First-principles data

LDA+SOC predicts that HfFe$_{2}$Ge (110) [Fm$\bar{3}$m] (4.2 Å thin film) has a magnetization M of 0.28 Bohr magnetons per atom. DFT-PBEsol predicts that TiMnO$_{4}$ [P2/c] (remark: not the ground state) has a magnetization M of 0.50 Bohr magnetons per atom. HISS gives IrCo$_{2}$ (11$\bar{2}$0) [P$\bar{6}$m2] (5.2 Å thin film) (remark: not the ground state; doubtful: the run may have ended in a false, metastable or unconverged electronic or spin state) a magnetization M of 1.71 Bohr magnetons per atom. DFT-PBEsol predicts that FeIrB (100) [Fdd2] (8.4 Å thin film) has a magnetization M of 0.83 Bohr magnetons per atom. PBEsol+SOC gives Na$_{2}$Li$_{2}$NpO$_{5}$ [Cm] a magnetization M of 0.08 Bohr magnetons per atom. DFT-HSE06 gives the (001) surface of ZnVO3 [Pnma] (7.5 Å film) a magnetization M of 0.20 Bohr magnetons per atom. DFT-PBEsol gives IrCo (10$\bar{1}$1) [P$\bar{3}$m1] (4.4 Å thin film) a magnetization M of 0.89 Bohr magnetons per atom. DFT-r2SCAN predicts that MgNi$_{5}$ (100) [Cmmm] (10.7 Å thin film) has a magnetization M of 0.50 Bohr magnetons per atom. DFT-PBEsol gives RhNiCuZn (110) [F$\bar{4}$3m] (6.1 Å thin film) a magnetization M of 0.15 Bohr magnetons per atom. r2SCAN+rVV10 gives Mg2Cr2O7 [C2/m] a magnetization M of 0.18 Bohr magnetons per atom. DFT-r2SCAN predicts that the (0001) surface of TiCo3 [P63/mmc] (10.3 Å film) (remark: doubtful) has a magnetization M of 0.73 Bohr magnetons per atom. DFT-r2SCAN predicts that NiAgCu$_{2}$ (11$\bar{2}$0) [R3m] (3.9 Å thin film) has a magnetization M of 0.17 Bohr magnetons per atom.